Crystal, Symmetry, Theory, Result
La2Ir2Si2B, C2/m, r²SCAN, field gradient Vzz (Ir) -6.28 ×10²¹ V/m²; field gradient's asymmetry (Ir) 0.97
tetragonal intermetallic FeRuRh2Ir4, "P4/mmm, tetragonal", r²SCAN, field gradient's asymmetry (Fe) 0.56; field gradient Vzz (Ru) -0.98 ×10²¹ V/m²; field gradient's asymmetry (Ru) 0.31; quadrupole coupling size (Ru) 10.8 MHz; highest NQR line (Ru) 3.19 MHz
tetragonal intermetallic FeRh3Pt12, "P4/mmm, tetragonal", r2SCAN + SOC, magnetic anisotropy constant 0.070 MJ/m³; magnetic anisotropy energy 0.10 meV per magnetic atom
tetragonal Ag2BeSnSe4 (silver beryllium tin selenide), "I-4, tetragonal", GW (G₀W₀@r2SCAN), calculated least direct gap 1.66 eV; calculated band gap with spin-orbit coupling 1.62 eV; calculated least direct gap with spin-orbit coupling 1.62 eV